Within PBE0-D3(BJ)//ωB97X-D3(BJ), the gas-phase electron-impact dissociative ionization e + FeBr2(CO)4 → FeBr(CO)4⁺ + Br + 2e (remark: not checked against measurements; a ground state's spin is unsure) is found to have a thermodynamic threshold (T = 0 K) of 10.19 eV. The Ru_i defect in monoclinic hafnium dioxide [P21/c] was studied in DFT (r2SCAN), where its Bader charge of the Ru atom in charge state +5 equals 1.86 e, its Bader charge of the Ru atom in charge state +4 equals 1.70 e, its Bader charge of the Ru atom in charge state +3 equals 1.37 e, its Bader charge of the Ru atom in charge state +2 equals 1.01 e, its Bader charge of the Ru atom in charge state +1 equals 0.63 e and its Bader charge of the Ru atom in charge state 0 equals 0.24 e. w-GaN ((0001) film, ε_xx = ε_yy = +1%) was studied in DFT (PBEsol) (remark: not checked against measurements), where its √(C_33^D/ρ) equals 7.83 km s⁻¹. Within B3LYP-D4/C-PCM, the second saddle point on the path by which water cleaves the Ga–As bond of the GaAs model compound GaCl2(H2O)-AsH2 in aqueous solution (3 further explicit waters, in pure water, hydrolysis; at this point: Ga-As breaks) is found to have a distance between the central Ga and the leaving As of 2.661 angstrom and an abs(ν_imag) of 45 cm-1. Within ωB97M-V//ωB97X-D3(BJ), gaseous AlF3(PMe3) (name: trifluoro(trimethylphosphine)aluminium) (remark: the ion is at best metastable) is found to have a contribution of aluminum 3s atomic orbitals to the molecular orbital holding the excess electron in the dissociated anion of 44 %, a contribution of aluminum 3p atomic orbitals to the molecular orbital holding the excess electron in the dissociated anion of 33 %, a contribution of fluorine 2p atomic orbitals to the molecular orbital holding the excess electron in the dissociated anion of 13 %, an excess-electron MO character beyond the occupied free-atom AO shells in the dissociated anion of 8 % and a root-mean-square radius of the orbital occupied by the excess electron in the dissociated anion of 1.9 angstrom. Within harmonic transition-state theory on optB88-vdW//rev-vdW-DF2, the reaction B2* → 2 B* on Al/Co-terminated CoAl(110) (remark: the same calculation in rev-vdW-DF2 missed its lab check on barriers; the surface itself rearranges; the saddle has no imaginary mode on a rigid slab) is found to have a base-10 logarithm of the forward reaction rate constant in s⁻¹ at 200 °C of 11.0, a base-10 logarithm of the forward reaction rate constant in s⁻¹ at 300 °C of 11.4 and a base-10 logarithm of the forward reaction rate constant in s⁻¹ at 400 °C of 11.7. Within r2SCAN+rVV10 with PBEsol's Born charges and ε∞, anatase TiO2 with 1 Be for Ti and 2 Ta for Ti in 16 formula units (lowest arrangement found, stress-free, space group P1, the ideal anatase cell's axes a ≤ b, single domain at 0 K and fixed strain) (remark: this method missed its lab check; the cell is polar, so this may be a frozen ferroelectric's response) is found to have a large-signal permittivity along b over ±1 MV/cm of 58.3, a P_ind along b (E = 1 MV/cm, stiffer sense) of 5.05 μC cm⁻², an ESD at 1 MV/cm along b (stiffer bias polarity) of 2.50 J/cm³, an electric-field-induced polarisation under 1 MV/cm in the more polarisable sense of the b axis of 5.09 μC cm⁻² and an energy-storage density W at E = 1 MV/cm (E ∥ b, softer polarity) of 2.51 J/cm³. The V_O defect in sapphire (aluminium oxide) (charge +1, spin 1/2, about C2 symmetry, nucleus: Al with 5 O at 1.84 to 1.95 Å, with the most spin, mean of 2 alike) was studied in PBEsol on HSE06 geometries, where its ²⁷Al quadrupolar coupling constant equals 7.05 MHz and its spin density integrated over the atom's Voronoi cell equals 0.210 electrons. the aqueous conversion of [Ni(C3H4N2)(OH)(H2O)4]⁺ (octahedral, triplet, ligand bound by 1 ring N, protonated at ring N) to [Ni(C3H3N2)(H2O)5]⁺ (octahedral, triplet, ligand bound by 1 ring N) (balanced by liquid water; ligand, in any protonation state: pyrazole) was studied in ωB97M-V/SMD//B3LYP-D4 with no outer waters (remark: not checked against measurements), where its standard-state Gibbs free energy change (25 °C) equals -1.3 kJ/mol. Within HSE06 on r2SCAN+rVV10 geometries, a freestanding ZrO2 membrane with (001) faces and 8 cation layers, derived from the monoclinic P21/c polymorph (H2O uptake: 2 per 27 Å² per face) (remark: the same calculation in r2SCAN+rVV10 missed its lab check) is found to have a γ_surf (mean of both faces, relative to the crystal and free H2O at 0 K) of 0.02 J m⁻² and an E_ads per H2O on the clean slab (negative if exothermic) of -1.223 eV. A substitutional vanadium impurity at the Ga site in InGaZnO4 (IGZO) [P2/m] (cation-ordered cell, minimum-energy defect configuration for every charge state) was studied in DD-r2SCAN (remark: not checked against measurements), where its minimum principal component of the elastic dipole tensor, charge state +2, Fermi level at the valence band maximum (positive for expansion) equals -0.5 eV, its intermediate principal value of the force dipole tensor (elastic dipole, positive for dilation of the crystal) in the +2 charge state, E_F at the valence band top equals 3.4 eV and its P_max(q = +2, E_F = E_VBM), largest eigenvalue of the elastic dipole tensor (positive = expansion) equals 12.0 eV. An O atom (bonded to 2 In and 3 Zn; 2.65 Å from the defect) at interstitial H (charge +1; as a hydroxyl; nearest metals Zn at 2.5 Å, In at 2.6 Å, Zn at 2.6 Å, Zn at 2.6 Å and Zn at 2.6 Å) in amorphous In-Zn oxide (In:Zn = 1:3) was studied in DFT (r2SCAN) (remark: such values missed their lab check; a learned potential made the glass), where its ¹⁷O quadrupolar coupling constant C_Q equals -2.01 MHz and its quadrupolar asymmetry parameter η_Q equals 0.82. an unsupported (111) nanosheet comprising 5 cationic layers of orthorhombic Pbcn-Hf0.5Zr0.5O2 (cations ordered in alternating Hf and Zr planes, 4 H2O added to each face of the 48 Å² surface cell, Miller indices for a 4.9 × 5.7 × 5.2 Å cell) was studied in r2SCAN+rVV10 (remark: not checked against measurements; some molecules are loosely bound and turn easily; sensitive to the arrangement of H), where its relative change in interlayer spacing from the bulk value for cation layers 1 and 2 (layer 1 at the face with the higher vacuum level) equals 0.1 %, its relative change in interlayer spacing from the bulk value for cation layers 2 and 3 (layer 1 at the face with the higher vacuum level) equals 0.1 %, its relative change in interlayer spacing from the bulk value for cation layers 3 and 4 (layer 1 at the face with the higher vacuum level) equals 0.0 % and its relative change in interlayer spacing from the bulk value for cation layers 4 and 5 (layer 1 at the face with the higher vacuum level) equals 0.0 %. Within ωB97X-D3(BJ), the gas-phase abstraction Ru(CH3)Cp(CO)2 + OH → Ru(CH2)Cp(CO)2 + H2O is found to have an internuclear separation of the reacting C–H bond in the first reactant of 1.10 angstrom, a BO_Mayer(C–H) of the reacting bond in reactant 1 of 0.96, a Hirshfeld partial charge on the Ru atom of the first reactant of 0.33 e and a partial charge on the reacting carbon atom of the first reactant (Hirshfeld) of -0.25 e. Within ωB97M-V//ωB97X-D3(BJ), the gas-phase dissociative ionization e⁻ + TiCp2Me → TiCp2 + CH3⁺ + 2 e⁻ (remark: not checked against measurements) is found to have a thermodynamic threshold (T = 0 K) of 11.82 eV. the reaction 1/2 [RuF5]2(g) + 5/4 [AlH(CH3)2]2(g) → Ru(s) + 5/2 Al(CH3)2F(g) + 5/2 HF(g) was studied in rev-vdW-DF2 (remark: this method missed its lab check, putting depositions too far uphill), where its ZPE-uncorrected reaction energy (electronic energies only) equals -6.26 eV, its reaction free energy at 200 °C with each gas at 1 bar equals -8.66 eV, its reaction free energy at 300 °C with each gas at 1 bar equals -9.16 eV and its reaction free energy at 400 °C with each gas at 1 bar equals -9.66 eV. Within HSE06 on r2SCAN geometries, an In atom (neighbours O at 2.07, 2.10, 2.13, 2.17, 2.19 and 2.37 Å; nearest metal Ga at 3.09 Å; 5.01 Å from the defect) at an O vacancy (charge +1; the missing O was bonded to 3 In and 1 Ga; nearest metals In at 2.1 Å, In at 2.1 Å, Ga at 2.4 Å, In at 2.6 Å and In at 3.6 Å) in a-InGaO (In:Ga = 3:1) (remark: not checked against measurements; a learned potential made the glass; it may ionize in a larger cell; this method's Ga and In couplings were 30 to 70% too small in two measured radicals; the isotropic part lacks core polarization; this form is never the stable one in HSE06) is found to have a ¹¹⁵In Fermi contact hyperfine coupling of 107 MHz, a ¹¹⁵In hyperfine coupling tensor principal component (smallest in magnitude) of 103 MHz, a principal hyperfine parameter A_ii of ¹¹⁵In (second largest in magnitude) of 104 MHz and a largest-magnitude principal value of the ¹¹⁵In hyperfine tensor of 113 MHz. Within rev-vdW-DF2, atomic O adsorbed on Rh(111) precovered with 5.1 O per nm² (1.57 nm² cell) (remark: this method missed its lab check on clean surfaces) is found to have an E_form using H2O gas and H2 gas as references of 0.74 eV. Within transition-state theory on ωB97M-V//r2SCAN+rVV10, the reaction C6H6N* + H2O → aniline + OH* at a full inhibitor layer of aniline (bound by aniline + OH* → C6H6N* + H2O; 3.9 per nm²) on OH-terminated amorphous Ta2O5 (4.7 OH nm⁻²) (cell footprint 1.27 nm², gas pressure set to 10 Pa) (remark: r2SCAN+rVV10 missed its lab check on layers' densities and losses; one patch of a glass that a learned potential made; the slab has a lower form) is found to have an Arrhenius E_a of the reaction from the adsorbed state at 250 °C of 0.52 eV, a log10 k_fwd (k_fwd in s⁻¹, adsorbed reactant) at 250 °C of 7.3, a log10(k_rev/s⁻¹) at 250 °C of 2.8, an Arrhenius-form activation energy for release of the gaseous product from the surface at 250 °C of 1.44 eV, a log10(k_des/s⁻¹) of the gaseous product at 250 °C of 4.3 and a log10 of the reactive sticking coefficient at 250 °C of -1.6. Within optB88-vdW//rev-vdW-DF2, splitting of chemisorbed SiCl3 into adsorbed SiCl2 and a chlorine adatom on Si-terminated Mo5Si3(110) (remark: not checked against measurements) is found to have a ΔE_rxn (species adsorbed separately) of -0.83 eV. Within DD-r2SCAN, the P_Si defect in beta-silicon nitride (spin-polarized, total moment 1 μB at charge state -2 and 0 μB at charge state -3) (remark: it has rearranged away from the named sites; one charge is never the lowest (negative U)) is found to have a ΔQ (-2/-3) of 2.16 amu^½ Å and a peak atomic displacement for the -2/-3 charge-state pair of 0.27 angstrom. Within HISS, V_O–V_O in wurtzite zinc(II) oxide [P63mc] (spin-polarized, total moment 1 μB at charge state +1 and 0 μB at charge state 0) (remark: one charge is never the lowest (negative U); the pair isn't bound at some charges; from an extrapolated curve; such barriers missed their lab check, and real ones can be far lower) is found to have a height of the crossing point above the initial-state minimum in the configuration coordinate diagram, electron capture at q = +1 of 0.00 eV. Within r2SCAN+rVV10, one Ar atom on free-standing monolayer h-BN with a six-atom hole (one ring) whose 6 rim atoms each carry one H (at the transition state for passing through) is found to have a substrate deformation energy of 0.91 eV and a net spin magnetisation of 0.00 μ_B. the homogeneous gas-phase protolytic reaction between BBr3 and HCl producing BBr2Cl and HBr was studied in ωB97M-V//ωB97X-D3(BJ), where its ΔH_rxn at 298 K equals -12.1 kJ/mol, its molar Gibbs energy change on reaction at 100 °C and a pressure of 1 bar equals -15.7 kJ/mol, its molar Gibbs energy change on reaction at 200 °C and a pressure of 1 bar equals -16.7 kJ/mol, its molar Gibbs energy change on reaction at 300 °C and a pressure of 1 bar equals -17.7 kJ/mol and its molar Gibbs energy change on reaction at 400 °C and a pressure of 1 bar equals -18.7 kJ/mol.